Computed values

Q: What does r2SCAN on PBEsol geometries give for randomly distributed Ta_Cu substitutional defects in Cu (space group Fm-3m, no. 225) (12.0 per 100 lattice sites)?
A: The density of states at the Fermi level is 0.43 states/(eV atom).

Task: estimate the LDA on PBEsol geometries result for randomly placed W atoms on Ta sites in Ta (space group Im-3m) (12.0 per 100 lattice sites).
Answer: density of states at the Fermi level 1.1 states/(eV atom)

Task: estimate the LDA on PBEsol geometries result for Ta54N36O10 in the amorphous state (melt-quenched) (remark: a learned potential made the glass).
Answer: density of states at the Fermi level 0.38 states/(eV atom)

Task: estimate the RPBE on rescaled r2SCAN geometries result for a freestanding 3.02-nm-thick (0001)-oriented thin film of MoP (space group P-6m2, no. 187) (19 atomic layers, both faces Mo-terminated, with 5.5 F atoms/nm² adsorbed in an ordered layer on the top face).
Answer: density of states at the Fermi level (per atom of the conductor) 0.598 states/(eV atom)

Task: estimate the r2SCAN on PBEsol geometries result for a random distribution of V on the W sublattice of W (space group Im-3m, no. 229) (6.0 per 100 lattice sites).
Answer: density of states at the Fermi level 0.39 states/(eV atom)

Task: estimate the RPBE on rescaled r2SCAN geometries result for a freestanding [100]-oriented nanowire, 1.95 nm in diameter, of Mo (space group Im-3m, no. 229) (60 atoms per repeat).
Answer: density of states at the Fermi level 0.844 states/(eV atom)

Task: estimate the LDA on PBEsol geometries result for amorphous Ta60C15N25 (melt-quenched) (remark: a learned potential made the glass).
Answer: density of states at the Fermi level 0.41 states/(eV atom)

Task: estimate the r2SCAN on PBEsol geometries result for randomly distributed Ru_Ni substitutional defects in NiSi (space group Pnma, no. 62) (3.1 per 100 lattice sites, or 6% of the Ni sites).
Answer: density of states at the Fermi level 0.26 states/(eV atom)

Q: What does r2SCAN on PBEsol geometries give for random substitution of ruthenium by fluorine in Ru (space group P6_3/mmc) (3.1 defects per 100 lattice sites) (remark: many defects may have changed form on relaxing)?
A: The density of states at the Fermi level is 0.79 states/(eV atom).

Q: What does PBEsol on rescaled r2SCAN geometries give for a freestanding [110]-oriented nanowire, 1.18 nm in diameter, of Os2Al3 (space group I4/mmm, no. 139) (35 atoms per repeat, as Al21Os14) (remark: partly reconstructed from the ideal cut; its moments gain little, and may vanish with more k-points)?
A: The density of states at the Fermi level is 0.531 states/(eV atom).

Task: estimate the GGA-PBEsol result for anti-site disordering in Al2Ti (space group Cmmm, no. 65) (long-range order parameter -0.01, where 1 is ordered and 0 random, begun with parallel moments) (remark: relaxed without spin).
Answer: density of states at the Fermi level 0.75 states/(eV atom) and energy above the perfect crystal 0.209 eV/atom

Task: estimate the RPBE on rescaled r2SCAN geometries result for a freestanding 1.16-nm-thick (010)-oriented thin film of Cu3Al (space group Pmmn, no. 59) (with the a axis shorter than b, 9 atomic layers, both faces Al/Cu-terminated).
Answer: density of states at the Fermi level 0.283 states/(eV atom)